Computed values

| compound | space group | system | theory | remark | result |
|---|---|---|---|---|---|
| GaAl3P4 | P-43m | Ru on Ga's site, an ordered alloy | DD-RSH-CAM | - | photoluminescence linewidth at 300 K for recombination of a conduction-band electron with the defect in charge state +1 0.29 eV |
| cubic SrTiO3 | Pm-3m | Rh on Ti's site | HSE | - | photoluminescence linewidth at 300 K for recombination of a conduction-band electron with the defect in charge state 0 0.67 eV |
| Al₃InP₄ | P-43m | Ir replacing In, atomically ordered alloy | HSE | - | luminescence band width at 300 K for capture of a hole by the defect with charge -1 0.29 eV |
| Al4Sb3As | P-43m | interstitial B, an ordered alloy | DD-RSH-CAM | a lower state may be missing; a charge may not be stable; this method missed its lab check on levels | luminescence band width at 300 K for capture of a hole by the defect with charge 0 0.36 eV |
| CdMg₃Te₄ | P-43m | Sc replacing Cd, atomically ordered alloy | DD-RSH-CAM | this method missed its lab check on levels | luminescence band width at 300 K for capture of a hole by the defect with charge 0 0.33 eV |
| rhombohedral perovskite AlLaO₃ | - | Nb replacing Al | HSE | - | luminescence band width at 300 K for capture of a hole by the defect with charge +1 0.72 eV |
| Al7BN8 | Cm | interstitial W, an ordered alloy | DD-RSH-CAM | a lower state may be missing; this method missed its lab check on levels | photoluminescence linewidth at 300 K for recombination of a conduction-band electron with the defect in charge state +1 0.69 eV |
| Al₂MgO₄ spinel | - | Cd replacing Al | HSE | a lower state may be missing; not checked against measurements | photoluminescence linewidth at 300 K for recombination of a conduction-band electron with the defect in charge state 0 0.67 eV |